Calculated properties

Crystal  System  Theory  Remark  Core-level Cu 2p3/2 binding energy (from the Fermi level, calibrated to one measured line) [eV]  Core-level Cu 2p3/2 binding-energy shift (relative to the substrate's own line) [eV]  Initial-state part of the Cu 2p3/2 shift (relative to the substrate's own line) [eV]  Final-state (screening) part of the Cu 2p3/2 shift (relative to the substrate's own line) [eV]
bare Cu(111)  surface Cu atom (bonded to 9 Cu, and to Cl and Al of the adsorbate; 0.1 Å above the adsorbate-free surface's top heavy atom) beside the adsorbed product of the step AlCl3 → AlCl2* + Cl*, coverage 1.14 per nm²  r2SCAN ΔSCF on r2SCAN+rVV10 geometries  its lab check passed, but had no case like this; the product may have lower forms  932.54  -0.27  -0.36  0.09